An O atom (bonded to 1 C at 1.39 Å, 1 Al at 1.99 Å and 1 Ga at 2.18 Å; bonded to the added C; 0.2 Å into the amorphous InGaZnO4 from the interface) at C on O's site with added H (charge +3; 0.3 Å into the amorphous InGaZnO4 from the interface) in a stack of a-Al2O3/a-InGaZnO4 stack was studied in HSE06 ΔSCF (remark: atoms' shifts narrowly missed their lab check; one small model of the interface; includes a wider rearrangement of the stack; atoms move off their sites; a lower structure may be missing), where its O 1s binding energy shift relative to the average inside the defect-free amorphous InGaZnO4 equals 1.40 eV. AlMe3 adsorbed on bare bixbyite Y2O3(111) (coverage 0.52 per nm², intact) was studied in rev-vdW-DF2//r²SCAN+rVV10 (remark: not checked against measurements; counts from the monomer, though the vapour can be largely dimers), where its ΔE_ads (negative means binding) equals -2.55 eV. the N-for-O substitution in amorphous In-Ga oxide with 3 In to every 1 Ga (averaged over 4 sites where the replaced O was coordinated by 3 In and 1 Ga) was studied in DFT-HSE06 (remark: a learned potential made the glass; not checked against measurements, and a related check on crystals missed), where its reaction energy for filling the oxygen vacancy with ½N2 (charge state +2 → -1, Fermi level at the CBM, negative if favorable) equals 0.90 eV. Within rev-vdW-DF2, an ordered monolayer of the phosphonic acid C12H27O3P (R-PO(OH)2 → RPO3* + H2, R = dodecyl) on adsorbate-free Co(0001) surface (4.76 molecules per square nanometre, with 1 in the computational cell) (remark: not checked against measurements) is found to have a per-molecule reaction energy ΔEr (from the uncoated surface and gaseous reactant, ΔEr < 0 favorable) of -2.34 eV, a SAM formation energy per area vs the unfunctionalized surface and gas-phase precursor (favorable when negative) of -11.1 eV/nm² and a work function of the unfunctionalized surface of 5.22 eV. the Ir adatom on O/Ir(111) at a precoverage of 5.8 O per nm² (slab area 1.03 × 10⁻¹⁴ cm² per cell) was studied in rev-vdW-DF2 (remark: this method missed its lab check on clean surfaces), where its formation energy relative to Ir(s) equals 1.52 eV and its ΔE_ads relative to the clean surface (positive = weaker adsorption) equals -0.31 eV. Within r²SCAN+rVV10, the reaction HCl(g) → HCl(surface, split or whole) on otherwise clean, siloxane-terminated (0001) surface of α-quartz SiO2 at an adsorbed HCl coverage of 1.4 nm⁻² (periodic surface cell, 1.44 nm² in area) (remark: not checked against measurements; a rebuilt layer, which a real surface needn't reach) is found to have a mean ΔE_rxn from zero up to this coverage of -0.84 eV and an incremental reaction energy, averaged from 0.7 per nm² up to this coverage of -0.83 eV. RP-phase Sr3Ti2O7 (SG I4/mmm, stress = 0, ideal RP axes a ≤ b) was studied in r²SCAN+rVV10, where its unit cell parameter a equals 3.891 Å, its lattice parameter b equals 3.891 Å, its lattice parameter c equals 20.293 Å and its unit-cell volume per formula unit (V/Z) equals 153.58 Å³. Within DFT-r2SCAN, a vacancy–F defect pair (v_Si–F_i) in zinc-blende Si0.5Ge0.5 (ordered alloy, total magnetic moment 1 μB for q = 0 and 2 μB for q = -1) (remark: the same atoms are lower as another defect; the spin is unsure; from an extrapolated curve; such barriers missed their lab check, and real ones can be far lower) is found to have a classical e⁻ capture barrier (CCD curve crossing, q_initial = 0) of 0.17 eV. The initial uptake of MoCl5 after the inhibitor aniline (100 Pa; a layer with a one-molecule gap in each cell wherever it stays) on bare Mo(110) versus α-cristobalite SiO2(101) with 4.9 single silanols per nm² (precursor at 10 Pa) was studied in transition-state theory on r²SCAN+rVV10 (no better than guessing on published processes) (remark: this method missed its lab check on sticking probabilities; first steps on ideal surfaces, not a film's selectivity; this approach missed its lab check on selectivity; uptake on Mo(110) may be too high; uptake on hydroxylated cristobalite may be too high), where its log10 of the uptake rate on Mo(110) over that on hydroxylated cristobalite (250 °C) equals 0.0, its log10 of the uptake rate on Mo(110) over that on hydroxylated cristobalite (400 °C) equals 0.0 and its log10 of the uptake rate on Mo(110) over that on hydroxylated cristobalite (550 °C) equals 0.2. Within DFT (LDA), charge-compensated wurtzite Al0.75Sc0.25N with 4.17% of the cation sites and 4.17% of the N sites vacant (σ = 0, Al34Sc12N46 SQS (one configuration), homogeneous P reversal, wurtzite → h-BN-like → inverted wurtzite) is found to have a spontaneous polarisation along c, taken as half the switched charge of 93.3 μC/cm2. the reaction cyclo[CH2CHCHCHCHCH]* → C6H6* + H* on Si-terminated hexagonal MoSi2(10-11) was studied in harmonic transition-state theory on RPBE//rev-vdW-DF2, where its log10 of the forward rate coefficient in s⁻¹ at 200 °C equals 7.9, its log10 of the forward rate coefficient in s⁻¹ at 300 °C equals 9.1, its log10 of the forward rate coefficient in s⁻¹ at 400 °C equals 10.0 and its log10 of the reverse rate constant in s⁻¹ at 300 °C, per site at unit coverages equals -1.7. Within DD-r²SCAN, Cu replacing Ga in alpha-GaN (total magnetization (μB): 1 for q = -1, 0 for q = -2) is found to have a (-1/-2) double acceptor level above the valence band of 3.24 eV and a (-1/-2) double acceptor level below the conduction band of 0.45 eV. A Cl atom (in Cl3W; bonded to W) of the adsorbed product of the step WCl4* → WCl3* + Cl* (earlier: WCl5 dissociates at its bond to Cl) on bare Ru(0001) (coverage 0.99 per nm²) was studied in r²SCAN on r²SCAN+rVV10 geometries (remark: the product may have lower forms), where its Bader atomic charge q(Cl) in the electronic ground state equals -0.55 e, its q_Bader(Cl) with the core hole (hole charge included) equals 0.01 e and its change in adsorbate Bader electron population from the ground state to the core-hole state (overestimates electron transfer) equals 0.88. MoCl5 adsorbed on a full inhibitor layer of aniline (bound by aniline + OH* → C6H6N* + H2O; 4.5 per nm²) on a-Al2O3 (7.2 OH/nm²) (1.11 nm² of surface per supercell) was studied in transition-state theory on optB88-vdW//r²SCAN+rVV10 (remark: not checked against measurements; one patch of a glass that a learned potential made; the slab has a lower form; with estimated vibrations), where its Arrhenius activation energy of molecular desorption at 400 °C equals 0.61 eV, its common logarithm of k_des in s⁻¹ for the molecularly adsorbed species leaving intact at 250 °C equals 10.7, its common logarithm of k_des in s⁻¹ for the molecularly adsorbed species leaving intact at 400 °C equals 12.0 and its common logarithm of k_des in s⁻¹ for the molecularly adsorbed species leaving intact at 550 °C equals 12.8. Within rev-vdW-DF2, the band of the Ge-Si stretch of SiH3 bonded to Ge (one mode per cell) at the reacting site after the step SiH4(g) → SiH3* + H* (at two bonded surface atoms (bare Ge and bare Ge)) on Ge(110) surface with all other sites capped by H (computational cell 1.4 nm² in area) (remark: the product may have lower forms) is found to have a harmonic wavenumber of 325 cm-1. Within RPBE on r²SCAN geometries, Ti on Ru's site in amorphous Ru80P20 (mean over sites) (remark: the same calculation in r2SCAN missed its lab check; a learned potential made the glass; sites were chosen for an easy hop of the host's atom) is found to have a Q − Q_self for the vacancy hop, with Ru as the self-diffusing atom (barrier difference less binding) of -0.76 eV.